First-principles data

Crystal & Space group & System & Method & Remark & Result \\
\hline
HfF4(-111) & - & reaction Hf(CH3)2* + F* + CH4(g) → Hf(CH3)3* + HF(g) at a top Hf atom (originally bonded to 6 F), 1.78 nm² cell & HSE06-D3(BJ)//r2SCAN+rVV10 & not checked against measurements & reaction energy of the ligand's uptake 2.95 eV \\
perovskite BaTiO$_3$/BaZrO$_3$ (001) superlattice & - & 1 and 1 cation planes in turn, stress-free, space group Pmc21, pseudocubic axes a ≤ b & LDA & not checked against measurements & lattice parameter a 4.087 Å; unit-cell edge length b 4.087 Å; cell length c 4.015 Å; V$_f$.u. 67.06 Å3; average cation–anion–cation bond angle between linked octahedra 170.7 deg; largest absolute difference between a cell angle and 90° 0.3 deg \\
a-InGaZnO$_4$ surface with an areal OH density of 6.9 × 10¹⁴ cm⁻² & - & reaction O-H* + Sn(OMe)4 → O-Sn(OMe)3* + MeOH (first ligand exchange), 1.16 nm² cell & RPBE//r2SCAN+rVV10 & r2SCAN+rVV10 missed its lab check on barriers; one patch of a glass that a learned potential made & reaction barrier with respect to the adsorbed initial state 0.67 eV; transition state energy E$_{TS}$ referenced to the non-interacting reactants 0.24 eV; reverse barrier from the adsorbed products 0.34 eV; overall barrier E$_b$ (biggest climb from any state to a downstream state, up to and including desorption) 0.67 eV \\
Cd(C$_2$HO$_4$)(H$_2$O)$_5$⁺ (aq) & - & octahedral, singlet, ligand bound by 1 carboxyl O, protonated at carboxyl O; ligand, in any protonation state: oxalate & ωB97M-V/SMD//B3LYP-D4 with no outer waters & - & Cd IAO atomic charge 1.59 e; IAO partial charge summed over the oxalate ligand -0.83 e; mean IAO charge of the aqua ligands 0.05 e; intrinsic atomic orbital (IAO) charge of the most positive hydrogen 0.433 e \\
unsupported 8-cation-layer HfO$_2$ (112) slab cleaved from the tetragonal P42/nmc phase & - & indexed on a 3.6 × 3.6 × 5.2 Å cell, with 3 HCl taken up on each face per 36 Å² cell & r2SCAN+rVV10 & not checked against measurements; it may have no barrier to the lower form; only metastable & E$_{surf}$ (mean of both faces, relative to the crystal and free HCl at 0 K) -0.28 J/m^2; energy above the monoclinic bulk (space group P21/c), with HCl referenced to the free molecule at 0 K 47.7 meV per cation; energy relative to the most stable structure found for this film 72 meV per cation \\
W(CO)$_6$/freestanding 1L-MoS$_2$ with V_S in the top S plane at a concentration of 1 per 16 sites of that plane & - & coverage 0.72 per nm², reacted: split into WC5O5 (unbound) and CO (on Mo), 1 W-C bond opened and 1 W-O bond formed & r2SCAN+rVV10 & not checked against measurements; other products may be lower & E$_{ads}$ for reactive adsorption from the gas phase (negative if exothermic) -0.85 eV \\
hexagonal lanthanum sesquioxide & - & Sb$_\text{La}$ defect, net spin 0 μB at charge +2 and 1 μB at charge +1, in a metastable form at charge +1 & DD-r2SCAN + one-dimensional multiphonon theory with HSE06 coupling & one charge is never the lowest (negative U); one vibration describes it poorly; from an extrapolated curve; other routes probably dominate; depends on where the coupling is taken; such values missed their lab check badly, and real capture can be far faster & σ$_n$ (direct multiphonon, 300 K, q = +2) 7.2e-16 cm² \\
amorphous In-Ga-Zn oxide (In:Ga:Zn = 3:1:1) & - & In atom (bonded to 6 O; 3.12 Å from the defect) at an O vacancy holding two H (charge 0; as two H on metals; the missing O was bonded to 1 In and 2 Ga; nearest metals Ga at 2.0 Å, Ga at 2.2 Å, In at 2.7 Å, In at 3.4 Å and In at 3.6 Å) & r²SCAN & not checked against measurements; a learned potential made the glass; with the core hole its sign may differ & initial-state In 1s core-level shift (CLS) from the mean In binding energy in the defect-free film 0.24 eV; In 1s binding energy shift in the initial-state approximation, relative to the same atom without the defect 0.28 eV \\
the aqueous cleavage of the Si-O bond of Si(OH)3-OGe(OH)3 (a cluster model of SiGe's oxide) by HF with HCl & - & 3 further explicit waters, etchant at 1 mol/L, its parts already together, associative path & ωB97M-V/SMD//B3LYP-D4 & this method missed its lab check & in vacuo electronic energy contribution to the free energy of activation at 25 °C -115.8 kJ mol⁻¹; implicit solvation contribution to the free energy barrier at 25 °C 80.9 kJ mol⁻¹; contribution of the zero-point energy change to the free energy of activation at 25 °C 23.3 kJ mol⁻¹; thermal enthalpy part of the Gibbs energy barrier at 25 °C -5.1 kJ mol⁻¹; entropic component of the activation free energy (−TΔS, 25 °C) 68.8 kJ mol⁻¹ \\
($\bar{1}$11) HfF$_4$ surface & - & ligand transfer F* + Hacac → acac* + HF, which hands acac to a top Hf atom (originally bonded to 6 F), 1.78 nm² cell & ωB97M-V//r2SCAN+rVV10 & r2SCAN+rVV10 missed its lab check on barriers & energy barrier from the adsorbed state 0.91 eV; apparent activation barrier relative to the separated reactants -0.80 eV; reverse barrier from the adsorbed products 0.63 eV \\
(NH$_2$ + H)/Si(100)-(2×1) with one pair on every dimer and all pairs oriented alike along the row & - & band of the Si-N stretch of NH2 bonded to Si (2 modes per cell) at the reacting site after the step N-H* + SiMe3(NMe2) → N-SiMe3* + HNMe2, 1.2 nm² cell & r2SCAN+rVV10 & the product may have lower forms & harmonic band position averaged over modes with intensities as weights 792 cm^-1; harmonic frequency with H replaced by D 748 cm^-1 \\
β-trisilicon tetranitride & P6$_3$/m & Bi$_\text{Si}$ defect, charge -1, Bi relaxed off the site, like an interstitial beside a vacancy, no free-carrier scattering, averaged over directions & r2SCAN + T-matrix and Boltzmann transport & this method missed its lab check on dopants that give free carriers; the defect's scattering is probably a little low; this method makes the pure crystal's conductivity far too high; a defect's relative effect may be much too large & defect concentration at which κ$_{latt}$(300 K) is 10% below its defect-free value 1.4e+18 cm^-3; defect concentration at which κ$_{latt}$(300 K) is 50% below its defect-free value 2.4e+19 cm^-3 \\
aqueous etch step in which HF breaks the Si-O bond of the Al-silicate cluster SiF$_3$-OAl(OH)$_2$(H$_2$O) & - & 3 further explicit waters, etchant at 1 mol/L, associative path & LC-ωPBE-D3(BJ)/SMD//B3LYP-D4 & this method missed its lab check; includes the metal's uptake of water; the metal may hold too few waters; forms with a further bridge, which can be much lower, were left out & ΔG of the reactant complex vs. separated reactants (25 °C) -17.0 kJ mol⁻¹; ΔG of TS1 for Si-F bond formation at 25 °C with respect to the separate reactants 2.2 kJ mol⁻¹; relative Gibbs energy of intermediate 1 (adduct, 25 °C, separated reactants = 0) -23.2 kJ mol⁻¹; Gibbs free energy of the second transition state (H transfer) relative to the separated reactants at 25 °C -7.9 kJ mol⁻¹; ΔG(IM2) relative to isolated reactants (adduct, T = 25 °C) -10.2 kJ mol⁻¹; free energy of the Si–O bond-forming transition state TS3 relative to the isolated reactants at 25 °C 16.4 kJ mol⁻¹ \\
phosphosilicate glass (PSG) with P:Si = 1:8 (Si$_{32}$P$_4$O$_{74}$ model) & - & one Ar atom, at one cell's bottleneck, in a ring of 9 Si, 1 P and 10 O atoms, centred 1.56 Å from the nearest atom of the undisturbed glass, closest contact Ar to O 2.63 Å & PBE0-D3(BJ) on r2SCAN+rVV10 geometries & not checked against measurements; the glass is a bond-switching model & energy barrier for permeation from the gas phase to the highest saddle point on the most favourable path through the glass 1.56 eV; migration barrier from the lowest-energy site to the highest saddle point on the most favorable path through the glass 1.81 eV \\
splitting of adsorbed O$_2$ into 2 adsorbed oxygen atoms on the iridium (211) surface carrying 1.8 CH$_2$CHCH$_2$ species per square nanometer & - & 1.09 nm² cell & RPBE//rev-vdW-DF2 & any barrier to entering the layer is left out; no saddle was found on the path & top of the proposed energy profile, with the gas-phase reactant as the zero of energy -1.91 eV \\
zirconium(IV) carbide & Fm$\bar{3}$m & in tension along [111], other stresses relaxed & PBEsol & the same calculation in r2SCAN missed its lab check; in r2SCAN an instability sets in before the peak & theoretical tensile strength, taken at the first true-stress peak 78.3 GPa \\
hafnium zirconate & Pc & nearest-neighbor H$_\text{i}$–Y$_\text{Hf}$ pair, polar orthorhombic phase, Hf and Zr in alternate (001) planes, charge -2 & r²SCAN & such values missed their lab check, which had only other elements & initial-state Zr 3d core-level binding energy shift relative to the pristine crystal for an atom 2.6 Å from the defect center -0.53 eV \\
alpha-quartz germanium(IV) oxide & P3$_1$21 & Al$_\text{Ge}$ defect, charge 0, spin 1/2, about C1 symmetry, nucleus: Al with 4 O at 1.70 to 1.87 Å, part of the defect, 1.87 Å from the atom with the most spin & HSE06 & HSE06, which gave the structure, may spread the hole too far; the isotropic part lacks core polarization & ²⁷Al principal hyperfine constant A$_{ii}$ (smallest in magnitude) -22.1 MHz; principal ²⁷Al hyperfine coupling of second-largest magnitude -24.6 MHz; principal ²⁷Al hyperfine coupling of largest magnitude -25.1 MHz \\
In$_2$O$_3$ in the amorphous phase & - & In atom (bonded to 5 O; 3.35 Å from the defect) at interstitial H (charge -1; as H on metal; nearest metals In at 1.9 Å, In at 2.0 Å, In at 2.8 Å, In at 3.3 Å and In at 3.6 Å) & HSE06 on r2SCAN geometries & such values missed their lab check, which had only other elements; a learned potential made the glass; usually not the lowest form at this charge & ¹¹⁵In quadrupolar coupling constant C_Q -268 MHz \\
B3 aluminium arsenide & - & nearest-neighbor H$_\text{i}$–O$_\text{As}$ pair, charge +2, atom: Al with 1 O at 1.93 Å and 3 As at 2.42 to 2.52 Å, 1.9 Å from the defect & HSE06 ΔSCF on r2SCAN geometries & such values missed their lab check, which had only other elements; one k-point can split like atoms by about 0.3 eV & Al 2p XPS chemical shift relative to the defect-free host 1.38 eV \\
tetragonal P4mm BaTiO$_3$(001) ferroelectric capacitor with Pt(001) electrodes under short-circuit boundary conditions & - & 17 cation planes thick, ending in TiO2, fcc Pt strained to fit the film, abrupt single-domain model, with Al in place of all the outermost cations at its top interface, polarized toward the top interface, reached by spontaneous reversal from the opposite polarity, planes counted from the interface that the polarization points away from & r2SCAN+rVV10 & not checked against measurements & out-of-plane component of the cation–anion relative polar displacement for cation layer 13 0.11 Å; out-of-plane component of the cation–anion relative polar displacement for cation layer 14 0.09 Å; out-of-plane component of the cation–anion relative polar displacement for cation layer 15 0.11 Å; out-of-plane component of the cation–anion relative polar displacement for cation layer 16 0.10 Å; out-of-plane component of the cation–anion relative polar displacement for cation layer 17 -0.06 Å \\
near-interface N-Si2 dangling bond in the Si$_3$N$_4$/Si(001) system & - & 3.3 Å into the amorphous Si3N4 from interface 2 & HSE06 & one site in one model; one charge is only metastable; the glass itself may hold the carrier; this method missed its lab check & energy of the +1/0 charge transition level above the valence-band maximum of silicon -0.72 eV \\
CoCl$_2$* → CoCl* + Cl* on Co-precovered Co/Si-terminated CoSi(100) (20.5 Co/nm²) & - & 1.17 nm² cell & r2SCAN+rVV10//rev-vdW-DF2 & the same calculation in rev-vdW-DF2 missed its lab check on clean surfaces' barriers; the energy of spin polarization is rev-vdW-DF2's; it may split as it lands; the slab's lower magnetic state isn't used; may be off by tenths of an eV, from the treatment of spin; the top lies below the separated reactants or products & barrier height from the adsorbed reactant to the transition state 0.05 eV \\
a shorted capacitor of polar (Pca21) Hf0.5Zr0.5O2 (111) between Ru(0001) electrodes & - & 6 cation planes thick, ordered alloy, hcp Ru strained to fit the film, abrupt single-domain model, polarization counted from cubic fluorite, with Zn in place of all the outermost cations and 1 O removed for each outermost cation at its top interface, polarized away from the top interface & LDA on r2SCAN+rVV10 geometries & not checked against measurements & E$_z$ in the film (+z along the out-of-plane polarization) -6.2 MV/cm \\
bare GaN(10$\bar{1}$0) surface & - & Si atom (bonded to 2 H and 2 I) of intact adsorbed SiH2I2, coverage 1.01 per nm² & HSE06 ΔSCF on r2SCAN+rVV10 geometries & not checked against measurements; at best metastable, as a reacted form is lower; less sure, as electrons probably drifted into a level that the hole pulls down & Si 2p3/2 XPS chemical shift vs. Si bonded to 2 H and 2 I in SiH$_2$I$_2$ vapor -0.42 eV \\
AlTiN$_2$ & I4$_1$/amd & Sb$_\text{Ti}$ defect, an ordered alloy & PBEsol on r2SCAN geometries & not checked against measurements & Sb impurity formation energy, referenced to bulk Sb and bulk Ti 7.94 eV \\
zinc-blende SiGe & F$\bar{4}$3m & Au$_\text{Si}$ defect, an ordered alloy, net spin 0 μB at charge -1 and 1 μB at charge -2 & HSE06 + one-dimensional multiphonon theory & the spin is unsure; the same atoms are lower as another defect; such values missed their lab check badly, and real capture can be far faster & σ$_n$ (direct multiphonon, 300 K, q = -1) 3.4e-17 cm²; σ$_n$ (direct multiphonon, 150 K, q = -1) 2e-17 cm²; σ$_n$ (direct multiphonon, 450 K, q = -1) 4e-17 cm²; C$_n$ (300 K, direct multiphonon capture, defect charge q = -1 before capture) 7e-10 cm³/s; thermal activation energy of σ$_n$ near 300 K, electron capture at q = -1 0.01 eV \\
β-Ga2O3 & C2/m & Ca on Ga's site next to a vacancy of Ga, on the Ga site with 4 O neighbours at a mean 1.84 Å and the Ga site with 6 O neighbours at a mean 2.00 Å, net spin 1 μB at charge +1 and 2 μB at charge 0 & DD-r2SCAN & the same atoms are lower as another defect; the spin is unsure; may be a broken-symmetry spin state; the host also self-traps holes; such values missed their lab check & vertical emission energy for radiative hole capture at charge state 0 0.52 eV; vertical optical ionization energy, hole to the valence band, initial charge state +1 3.31 eV \\
monoclinic ZrO2 & P21/c & vacancy on O's site, threefold O site, neutral, 1e20 defects/cm³, 300 K, relaxation-time approximation & PBEsol (partly with r2SCAN force constants) + T-matrix and Boltzmann transport & the same calculation in r2SCAN missed its lab check; the change in the bonds probably reaches beyond the atoms calculated; the host's anharmonic force constants fit less well than usual; a lower structure may have been missed; this charge state may not be the stable one & phonon frequency f_50 at 50% of the accumulated κ$_{ph}$ 2.7 THz; phonon mean free path Λ corresponding to a normalized cumulative thermal conductivity of 50% 23 nm \\
initially bare Si-Co-Si-trilayer-terminated CoSi$_2$(111) after adsorption of 3.6 Cl per nm² & - & 1.10 nm² cell & r2SCAN+rVV10 & from a provisional projection & ICOHP_avg,before of retained Si–Co back bonds for surface Si that ends up bonded to 1 added Cl -2.43 eV; average Si-Co back-bond ICOHP after surface modification (unbroken bonds, surface Si with 1 added Cl) -1.89 eV \\
InGaZnO$_4$ (R3m) containing 3.1×10²¹ cm⁻³ of Sb_Zn defects (25% of Zn sites) & - & crystal with Ga and Zn in separate layers, periodic array of neutral dopants, at the undoped r2SCAN lattice, site symmetry 1, no spin-orbit coupling & HSE06 on r2SCAN geometries & not checked against measurements; the host is distorted throughout the cell; another form is close in energy, and other methods may prefer it; the valence band edge is ill-defined & computed Sb s gap-level centroid, E − E$_{VBM}$ 1.27 eV; computed lowest energy of the Sb-derived s level in the gap, relative to the valence band maximum 0.96 eV; computed maximum energy of the Sb s-like band in the gap above the valence band edge 1.40 eV; filled fraction of the Sb s in-gap level 100 %; Sb localization of the in-gap Sb-s level 32 % \\
diamond-cubic germanium & - & nearest-neighbor V$_\text{Ge}$–Sb$_\text{Ge}$ pair, at the measured lattice, charge 0, spin 1/2, about Cs symmetry & PBEsol on HSE06 geometries & another electronic state than HSE06's & N↑ − N↓ summed over all Ge atoms 0.97 electrons; N↑ − N↓ summed over all Sb atoms 0.03 electrons \\